{"formula": "layer of atomic O on the Si-terminated MnP-type RhSi(011) surface", "case": "axes b < a < c, 5.1 O atoms/nm²", "xc": "r2SCAN+rVV10 on rescaled rev-vdW-DF2 geometries", "remark": "the same calculation in rev-vdW-DF2 missed its lab check on pure metals; metastable, as a structure with a displaced host atom lies lower", "⟨E_ads⟩ per O, reference H₂O(g) − H₂(g), negative if exothermic [eV]": -0.22}
{"formula": "atomic O adsorbed as a layer on the Al- and Ru-terminated (110) face of RuAl", "case": "5.3 O atoms/nm²", "xc": "r2SCAN+rVV10 on rescaled rev-vdW-DF2 geometries", "remark": "the same calculation in rev-vdW-DF2 missed its lab check on pure metals; the slab may have a lower magnetic state", "⟨E_ads⟩ per O, reference H₂O(g) − H₂(g), negative if exothermic [eV]": -0.88}